Calculated properties

| crystal | case | theory | remark | result |
|---|---|---|---|---|
| aqueous-phase HBr attack that cleaves the Al–O bond of the Al-silicate model cluster Al(OH)2(H2O)-OSi(OH)3 | route starting with metal binding of the new group, in 1 M pre-associated etchant with 3 extra explicit solvent waters | LC-ωPBE-D3(BJ)/SMD//B3LYP-D4 | this method missed its lab check; includes the metal's uptake of water; the metal may hold too few waters; forms with a further bridge, which can be much lower, were left out | ΔG of the reactant complex vs. separated reactants (25 °C) -31.5 kJ/mol; ΔG(separated reactants → TS1) for Al-Br formation with 3 H transfers at 25 °C 9.3 kJ/mol; Gibbs free energy of the intermediate (bond intact, new non-water ligand on the metal) relative to the separated reactants at 25 °C 12.6 kJ/mol; Gibbs free energy of TS2 (Al–O bond cleavage) relative to the separated reactants at 25 °C 27.4 kJ/mol; relative Gibbs energy of the post-reaction complex (25 °C, separated reactants as zero) 3.8 kJ/mol |
| TaI3(ads) → TaI2(ads) + I(ads) on Al-terminated Al3Ta(110) | - | r²SCAN+rVV10//rev-vdW-DF2 | this method puts whole depositions too far uphill | reaction energy for separately adsorbed reactants and products 0.00 eV |
| a-HfO2 (6.7 OH/nm²) | reaction O-H* + Ru(tmm)(CO)3 → O-Ru(CO)3(tmm·H)* (Ru(tmm)(CO)3 = tricarbonyl(trimethylenemethane)ruthenium) at a full inhibitor layer of butanethiol (bound by BuSH + OH* → C4H9S* + H2O; 3.3 per nm²), 10 Pa gas pressure, 1.19 nm² cell | transition-state theory on ωB97M-V//r²SCAN+rVV10 | not checked against measurements; from a constrained structure, not a true saddle; one patch of a glass that a learned potential made; the product can fall back, so it assumes a further step that takes 1 s; the true top may be higher; with estimated vibrations | log10(net TOF / s⁻¹) at 150 °C, without competing reactions -25.8; log10(net TOF / s⁻¹) at 250 °C, without competing reactions -23.5; log10(net TOF / s⁻¹) at 350 °C, without competing reactions -22.0 |
| hydroxylated rutile SnO2(110), with 4.7 terminal OH and 4.7 bridging OH per nm², after replacing 4.7 OH per nm² by F | 1.29 nm² slab cell | HSE06//r²SCAN+rVV10 | sensitive to the slab's thickness | ΔE_vac vs. the unmodified surface (referenced to the potential deep in the slab) 1.16 eV |